DFT results

At the r2SCAN level, Al$_{0.75}$Sc$_{0.25}$N with 16.7% cation-site Y doping in the layered-hexagonal (h-BN-type) phase, layers held planar (lattice-matched in plane to wurtzite (0001), biaxially strained by +1%, one SQS supercell (Al$_{28}$Sc$_{12}$Y$_{8}$N$_{48}$)) (remark: not checked against measurements) shows an energy relative to the wurtzite film of 194.8 meV per formula unit.

According to PBEsol, GaN with 8.33% cation-site Lu doping in the layered-hexagonal (h-BN-type) phase, layers held planar (lattice-matched in plane to wurtzite (0001), biaxially strained by -2%, one SQS supercell (Ga$_{44}$Lu$_{4}$N$_{48}$)) (remark: not checked against measurements) has an energy relative to the wurtzite film of 579.2 meV per formula unit.

At the r2SCAN level, AlN with 16.7% cation-site In doping in the layered-hexagonal (h-BN-type) phase, layers held planar (lattice-matched in plane to wurtzite (0001), biaxially strained by -3%, one SQS supercell (Al$_{40}$In$_{8}$N$_{48}$)) (remark: not checked against measurements) shows an energy relative to the wurtzite film of 706.0 meV per formula unit.

According to LDA, AlN with 33.3% cation-site Lu doping in the layered-hexagonal (h-BN-type) phase, layers held planar (lattice-matched in plane to wurtzite (0001), biaxially strained by +2%, one SQS supercell (Al$_{32}$Lu$_{16}$N$_{48}$)) (remark: not checked against measurements) has an energy relative to the wurtzite film of 166.9 meV per formula unit.

According to PBEsol, GaN with 4.17% cation-site B doping in the layered-hexagonal (h-BN-type) phase, layers held planar (lattice-matched in plane to wurtzite (0001), biaxially strained by +2%, one SQS supercell (Ga$_{46}$B$_{2}$N$_{48}$)) (remark: not checked against measurements) has an energy relative to the wurtzite film of 438.8 meV per formula unit.

At the HSE06 on r2SCAN+rVV10 geometries level, layered hexagonal (held flat) AlN with Mg on 25% of the cation sites and Ta on 12.5% of the cation sites (clamped to the wurtzite phase's (0001) plane at +1% biaxial strain, one quasi-random Al30Mg12Ta6N48 cell) (remark: not checked against measurements) shows an energy relative to the wurtzite film of 165.3 meV per formula unit.

At the r2SCAN+rVV10 level, GaN with 16.7% cation-site Lu doping in the layered-hexagonal (h-BN-type) phase, layers held planar (lattice-matched in plane to wurtzite (0001), biaxially strained by -1%, one SQS supercell (Ga$_{40}$Lu$_{8}$N$_{48}$)) (remark: not checked against measurements) shows an energy relative to the wurtzite film of 507.4 meV per formula unit.

At the PBEsol level, layered hexagonal (held flat) Al0.67Sc0.33N with Y on 8.33% of the cation sites (clamped to the wurtzite phase's (0001) plane at +3% biaxial strain, one quasi-random Al28Sc16Y4N48 cell) (remark: not checked against measurements) shows an energy relative to the wurtzite film of 46.1 meV per formula unit.

At the HSE06 on r2SCAN+rVV10 geometries level, AlN with 16.7% cation-site Sc doping in the layered-hexagonal (h-BN-type) phase, layers held planar (lattice-matched in plane to wurtzite (0001), biaxially strained by -1%, one SQS supercell (Al$_{40}$Sc$_{8}$N$_{48}$)) (remark: not checked against measurements) shows an energy relative to the wurtzite film of 403.8 meV per formula unit.

At the LDA level, Al$_{0.67}$Sc$_{0.33}$N with 16.7% cation-site La doping in the layered-hexagonal (h-BN-type) phase, layers held planar (lattice-matched in plane to wurtzite (0001), biaxially strained by +1%, one SQS supercell (Al$_{24}$Sc$_{16}$La$_{8}$N$_{48}$)) (remark: not checked against measurements) shows an energy relative to the wurtzite film of 176.6 meV per formula unit.

According to r2SCAN+rVV10, layered hexagonal (held flat) AlN with In on 33.3% of the cation sites (clamped to the wurtzite phase's (0001) plane at -3% biaxial strain, one quasi-random Al32In16N48 cell) (remark: not checked against measurements) has an energy relative to the wurtzite film of 689.5 meV per formula unit.

According to r2SCAN+rVV10, ZnO with 50% cation-site Mg doping in the layered-hexagonal (h-BN-type) phase, layers held planar (lattice-matched in plane to wurtzite (0001), biaxially strained by +3%, one SQS supercell (Zn$_{24}$Mg$_{24}$O$_{48}$)) (remark: not checked against measurements) has an energy relative to the wurtzite film of 23.6 meV per formula unit.

At the LDA level, Al$_{0.67}$Sc$_{0.33}$N with 8.33% cation-site B doping in the layered-hexagonal (h-BN-type) phase, layers held planar (lattice-matched in plane to wurtzite (0001), biaxially strained by +2%, one SQS supercell (Al$_{28}$Sc$_{16}$B$_{4}$N$_{48}$)) (remark: not checked against measurements) shows an energy relative to the wurtzite film of 99.9 meV per formula unit.

According to r2SCAN, layered hexagonal (held flat) Al0.67Sc0.33N with B on 16.7% of the cation sites (clamped to the wurtzite phase's (0001) plane at +2% biaxial strain, one quasi-random Al24Sc16B8N48 cell) (remark: not checked against measurements) has an energy relative to the wurtzite film of 210.5 meV per formula unit.

At the r2SCAN level, ZnO with 16.7% cation-site Mg doping in the layered-hexagonal (h-BN-type) phase, layers held planar (lattice-matched in plane to wurtzite (0001), biaxially strained by -2%, one SQS supercell (Zn$_{40}$Mg$_{8}$O$_{48}$)) (remark: not checked against measurements) shows an energy relative to the wurtzite film of 333.9 meV per formula unit.

According to r2SCAN+rVV10, GaN with 8.33% cation-site Sc doping in the layered-hexagonal (h-BN-type) phase, layers held planar (lattice-matched in plane to wurtzite (0001), biaxially strained by -2%, one SQS supercell (Ga$_{44}$Sc$_{4}$N$_{48}$)) (remark: not checked against measurements) has an energy relative to the wurtzite film of 624.9 meV per formula unit.